Computed values

Crystal  Space group  Case  Method  Remark  Result
N at the Σ9 (221)[1-10] symmetric tilt grain boundary in fcc Ir  -  one solute atom per 0.89 nm²  GGA-PBEsol  the same calculation in r2SCAN missed its lab check  min E_seg vs. interstitial solute in bulk Ir (E_seg < 0: segregation favored) -1.39 eV
Ba-substituted polar orthorhombic ZrO2 with Ba on 3.12% of cation sites and 1.56% of the O sites vacant to compensate it  -  (001) film, +1% biaxial strain, Zr31BaO63 SQS cell, homogeneous polarization switching with polar and spacer layers interchanged  r2SCAN meta-GGA  not checked against measurements  ΔEsw (switching barrier) 28.7 meV per formula unit; relative energy of the reversed state (initial state = 0, dopants not redistributed) 21.4 meV per formula unit; Ps = ΔP/2 along the c axis 42.4 μC/cm2
amorphous HfO2 at zero adsorbate coverage  -  ligand transfer O* + Hacnac → O-H* + acnac* (acnac = 4-iminopent-2-en-2-olate), which hands acnac to a top Hf atom (originally bonded to 5 O), periodic surface cell, 1.19 nm² in area  HSE06-D3(BJ)//r2SCAN+rVV10  not checked against measurements; one patch of a glass that a learned potential made  energy barrier from the adsorbed state 0.38 eV; ETS − E_separated reactants -2.15 eV; energy barrier for the back reaction 0.05 eV
bixbyite In2O3  Ia-3  Ca on In's site, in its lowest form at each charge  HSE06 hybrid DFT  not checked against measurements  lowest eigenvalue of the elastic dipole tensor in charge state -1, with the Fermi level at the VBM (positive for lattice expansion) 5.0 eV; intermediate principal value of the force dipole tensor (elastic dipole, positive for dilation of the crystal) in the -1 charge state, EF at the valence band top 6.5 eV; elastic dipole tensor, max. principal value (q = -1, EF at VBM, > 0 for expansion) 6.5 eV
beta-Ga2O3  -  P_{O}, charge +1, on the O site with 3 Ga at 1.84 to 1.94 Å, atom: P with 1 O at 1.74 Å and 3 Ga at 2.22 to 2.24 Å, part of the defect  HSE06 ΔSCF on r2SCAN geometries  such values missed their lab check, which had only other elements  P 2p BE shift referenced to the phosphorus-on-gallium defect with charge +2 -4.54 eV
initially bare Cu(100), after adsorbing 7.9 Cl per nm²  -  reaction HCl(g) → Cl(surface) + 1/2 H2(g), 1.01 nm² cell  RPBE//r2SCAN+rVV10  r2SCAN+rVV10 missed its lab check  average ΔE of reaction over the coverage range from zero to the present coverage -0.63 eV
Zn in place of one Co atom 0.2 Å below the Al/Co-terminated CoAl(110) surface  -  -  BEEF-vdW on rescaled rev-vdW-DF2 geometries  the same calculation in rev-vdW-DF2 missed its lab check on pure metals  E_f(Zn_Co) vs. solid Zn and FM bulk Co -0.07 eV; segregation energy E_seg with respect to the same type of site at a depth of 4.1 Å (negative if this site is favoured) -1.81 eV
cubic Ge  Fd-3m  Ga replacing Ge at a full screw dislocation, Burgers vector 1/2⟨110⟩, line along ⟨110⟩, core structure: glide set, reconstructed with a double period, one defect per 16.1 Å of line  r2SCAN meta-GGA  -  shortest interatomic distance to Ga at the core in charge state -1 2.44 Å; Löwdin charge on Ga at the dislocation core in charge state -1 -0.09 e; core-centre distance of the minimum-energy site, charge -1 4.1 Å; ΔV/V (Voronoi) of its most favorable site in the clean core (q = -1) 1.6 %
InGaZnO4 in the amorphous phase  -  Ga atom (bonded to 4 O and 1 H; to 4 O without the defect; 1.75 Å from the defect) at an O vacancy holding two H (charge 0; as two H on metals; the missing O was bonded to 2 Ga and 1 Zn; nearest metals Ga at 1.9 Å, Zn at 2.1 Å, Ga at 2.5 Å, Ga at 3.1 Å and Zn at 3.4 Å)  LAK on r2SCAN geometries  such values missed their lab check; a learned potential made the glass; the sign means little, as η is near 1  C_Q(⁷¹Ga) 17.7 MHz
Si  -  H_{i}-Au_{Si} pair, total magnetic moment 2 μB for q = 0 and 1 μB for q = -1  r2SCAN meta-GGA  the spin is unsure  generalized coordinate change ΔQ, charge states 0/-1 3.52 amu^½ Å; largest atomic displacement between the 0 and -1 charge states 0.72 Å
gaseous Zn(NMe2)⁺  -  triplet, cation of: (dimethylamido)zinc  B2GP-PLYP-D3(BJ)//ωB97X-D3(BJ)  the singlet is spin-contaminated, so the true gap is probably about twice this  singlet–triplet splitting ΔEST (singlet minus triplet, no ZPE) 0.13 eV
the reaction COOH* → CO* + OH* on Ru(10-11)  -  -  rev-vdW-DF2  -  transition-state C–O bond length for the bond being broken 1.68 Å; imaginary frequency of the transition state (magnitude, rigid slab) 286 cm^-1; net Bader charge on the adsorbate in the activated complex -0.50 e; ZPE correction to the forward barrier -0.05 eV
[Y(OH)2(H2O)5]⁺(aq)  -  capped octahedral, singlet  ωB97M-V/SMD//B3LYP-D4 with no outer waters  -  HOMO energy -10.219 eV; E_LUMO (possibly a diffuse state) 0.400 eV; implicit solvation energy -453.5 kJ mol⁻¹; dipole moment about the center of mass 14.71 D
gaseous Te(SiH3)Cl⁺  -  doublet, cation of: chloro(silyl)tellurium  ωB97X-D3(BJ)  -  Te-Si internuclear distance 2.568 Å; Te-Cl internuclear distance 2.252 Å; Cl–Te–Si interatomic angle 94 deg
fourth transition state in the aqueous cleavage of the Si-N bond of Si(NHSiH3)2F-NHSiH3 (a cluster model of silicon nitride) by water (helped by ethylenediamine)  -  3 further explicit waters, etchant at 1 mol/L, associative path; at this point: Si-N breaks and H transfer  B3LYP-D4/C-PCM  -  d(Si–N) for the bond to the leaving group 2.147 Å; imaginary-mode frequency νi (magnitude) 816 cm^-1
amorphous oxide with a metal composition of In:Ga:Zn = 1:3:6  -  O atom (neighbours Zn at 1.89 Å (which has 2 O), Zn at 1.97 Å (4 O), Zn at 1.99 Å (4 O), Zn at 2.03 Å (4 O); 3.07 Å from the defect) at an O vacancy holding one H (charge 0; as H on metal; the missing O was bonded to 1 Ga and 3 Zn; nearest metals Zn at 1.8 Å, Ga at 1.9 Å, Zn at 2.2 Å, Zn at 2.7 Å and Zn at 3.5 Å)  HSE06 on r2SCAN geometries  not checked against measurements; a learned potential made the glass; it may ionize in a larger cell; this form is never the stable one in HSE06  contact hyperfine parameter for O-17 -50.5 MHz; ¹⁷O hyperfine tensor eigenvalue closest to zero -40.4 MHz; ¹⁷O HFC tensor principal value of intermediate magnitude -40.7 MHz; principal ¹⁷O hyperfine coupling constant of largest magnitude -70.5 MHz